| Formula | Space group | Theory | Lowest zone-centre optic mode frequency (negative when imaginary) [1/cm] |
|---|---|---|---|
| Si5GeSn4 | I-4m2 | DFT-PBEsol | 54.35 |
| Mo2Nb | P4/nmm | PET-MAD-S 1.6 (machine-learned potential) | 84.10 |